HSE06 gives a F atom occupying a C lattice site in 3C-silicon carbide [#216] (3C polytype, charge +2, spin 1/2, about C3v symmetry, nucleus: F with 1 Si at 1.82 Å, part of the defect, 2.35 Å from the atom with the most spin) (remark: probably depends on the cell's size; in a test radical the isotropic part was over 25% off the all-electron value) an isotropic ¹⁹F hyperfine coupling a of 1089 MHz and an axial ¹⁹F hyperfine coupling b (A∥ = a + 2b) of 5.08 MHz. DD-PBE0 on HSE06 geometries predicts that a complex of interstitial F and a F atom occupying an O lattice site in α-quartz silica (charge -1, spin 1/2, about C1 symmetry, nucleus: F with 1 Si at 1.67 Å, part of the defect, 2.8 Å from the atom with the most spin) (remark: this charge is never the stable one) has an isotropic ¹⁹F hyperfine coupling a of 222 MHz, an axial ¹⁹F hyperfine coupling b (A∥ = a + 2b) of 65.2 MHz and a net spin on the atom (in its Voronoi cell) of 0.058 electrons.